DFT results

Within PBEsol (partly with r2SCAN force constants) + T-matrix and Boltzmann transport, Cu on the B site in c-BN (charge -2, no free-carrier scattering, 1e20 defects/cm³) (remark: the same calculation in r2SCAN missed its lab check on dopants that give free carriers; the defect's scattering is probably a little low; from a small supercell, whose images affect the defect strongly) is found to have a relative reduction in κph (300 K) of 61 % and an additional thermal resistivity at 300 K of 1.8 m K/kW.
Within r2SCAN + T-matrix and Boltzmann transport, the oxygen monovacancy (V_O) in GaInO₄Zn (R3m) (ordered model, (3 Ga + 1 Zn)-coordinated O site, charge +2, no free-carrier scattering, 1e20 defects/cm³, averaged over directions) (remark: this method missed its lab check on dopants that give free carriers; the defect's scattering is probably a little low; the change in the bonds probably reaches beyond the atoms calculated; the real, disordered material conducts heat much less well; probably a little high, from the phonon mesh; a lower structure may have been missed; this charge state may not be the stable one) is found to have a relative reduction in κph (300 K) of 20 % and an additional thermal resistivity at 300 K of 10 m K/kW.
Within PBEsol (partly with r2SCAN force constants) + T-matrix and Boltzmann transport, Be on Al's site in AlSb (F-43m) (charge -1, no free-carrier scattering, 1e20 defects/cm³) (remark: the same calculation in r2SCAN missed its lab check on dopants that give free carriers; the defect's scattering is probably a little low) is found to have a relative reduction in κph (300 K) of 16 % and an additional thermal resistivity at 300 K of 4.7 m K/kW.
Within PBEsol (partly with r2SCAN force constants) + T-matrix and Boltzmann transport, interstitial B in C (Fd-3m) (charge +1, no free-carrier scattering, 1e20 defects/cm³) (remark: the same calculation in r2SCAN missed its lab check on dopants that give free carriers; from a small supercell, whose images affect the defect strongly) is found to have a relative reduction in κph (300 K) of 76 % and an additional thermal resistivity at 300 K of 1.4 m K/kW.